First-principles data

HSE06 on r²SCAN geometries predicts that an In atom (bonded to 6 O; 3.24 Å from the defect) at interstitial H (charge -1; as a hydroxyl; nearest metals In at 2.4 Å, Zn at 2.5 Å, Ga at 2.6 Å, Zn at 2.9 Å and In at 3.0 Å) in InGaZnO₄ in the amorphous state (remark: such values missed their lab check, which had only other elements; a learned potential made the glass; the structure isn't a minimum in HSE06; it may ionize in a larger cell; metals trap two of the electrons, and in HSE06 such forms are almost never as stable as charge +1; the sign means little, as η is near 1) has a ¹¹⁵In quadrupolar coupling constant C_Q of -202 MHz.
LAK on r²SCAN geometries predicts that an In atom (bonded to 5 O; 3.88 Å from the defect) at interstitial H (charge -1; as a hydroxyl; nearest metals Zn at 2.4 Å, In at 2.6 Å, In at 2.7 Å, In at 2.7 Å and In at 2.8 Å) in amorphous In-Ga-Zn oxide (In:Ga:Zn = 5:1:3) (remark: such values missed their lab check, which had only other elements; a learned potential made the glass; it may ionize in a larger cell; metals trap two of the electrons, and in HSE06 such forms are almost never as stable as charge +1) has a ¹¹⁵In quadrupolar coupling constant C_Q of 168 MHz.
LAK on r²SCAN geometries gives an In atom (bonded to 5 O; to 6 O without the defect; 2.51 Å from the defect) at an O vacancy (charge +2; the missing O was bonded to 4 In; nearest metals In at 2.2 Å, In at 2.5 Å, In at 2.6 Å, In at 2.6 Å and In at 3.7 Å) in amorphous InGaZnO_x (In/Ga/Zn molar ratio 10/1/1) (remark: such values missed their lab check, which had only other elements; a learned potential made the glass) a ¹¹⁵In quadrupolar coupling constant C_Q of 176 MHz.
r²SCAN with semicore states predicts that an In atom (bonded to 6 O at 2.10 to 2.47 Å) in amorphous InGaZnO_x (In/Ga/Zn molar ratio 2/1/1) (melt-quench model no. 7, without defects) (remark: such values missed their lab check, which had only other elements; a learned potential made the glass) has a ¹¹⁵In quadrupolar coupling constant C_Q of 286 MHz.
HSE06 on r²SCAN geometries predicts that an In atom (bonded to 5 O; 3.86 Å from the defect) at an O vacancy holding one H (charge -1; as H on metal; the missing O was bonded to 3 In; nearest metals In at 2.1 Å, In at 2.4 Å, In at 2.5 Å, In at 3.2 Å and In at 3.6 Å) in In₂O₃ in the amorphous state (remark: such values missed their lab check, which had only other elements; a learned potential made the glass; it may ionize in a larger cell; metals trap two of the electrons, and in HSE06 such forms are almost never as stable as charge +1; includes a lasting rearrangement of the glass; the sign means little, as η is near 1) has a ¹¹⁵In quadrupolar coupling constant C_Q of -140 MHz.
HSE06 on r²SCAN geometries predicts that an In atom (bonded to 5 O; 3.94 Å from the defect) at an O vacancy holding one H (charge +1; as H on metal; the missing O was bonded to 2 In and 1 Ga; nearest metals Ga at 1.6 Å, In at 2.2 Å, In at 2.6 Å, In at 3.2 Å and In at 3.6 Å) in amorphous InGaZnO_x (In/Ga/Zn molar ratio 3/1/1) (remark: such values missed their lab check, which had only other elements; a learned potential made the glass) has a ¹¹⁵In quadrupolar coupling constant C_Q of 243 MHz.
HSE06 on r²SCAN geometries gives an In atom (bonded to 5 O; to 6 O without the defect; 2.25 Å from the defect) at an O vacancy (charge 0; the missing O was bonded to 3 In; nearest metals In at 1.6 Å, In at 2.0 Å, In at 2.3 Å, In at 3.6 Å and In at 3.6 Å) in In-Zn-O in the amorphous phase (In:Zn at. ratio 2:1) (remark: such values missed their lab check, which had only other elements; a learned potential made the glass; it may ionize in a larger cell) a ¹¹⁵In quadrupolar coupling constant C_Q of 187 MHz.
LAK on r²SCAN geometries gives an In atom (bonded to 6 O; 3.13 Å from the defect) at interstitial H (charge -1; as H on metal; nearest metals In at 1.9 Å, In at 2.0 Å, Ga at 3.0 Å, In at 3.1 Å and In at 3.4 Å) in amorphous In-Ga oxide (In:Ga = 3:1) (remark: such values missed their lab check, which had only other elements; a learned potential made the glass; usually not the lowest form at this charge; includes a lasting rearrangement of the glass) a ¹¹⁵In quadrupolar coupling constant C_Q of -122 MHz.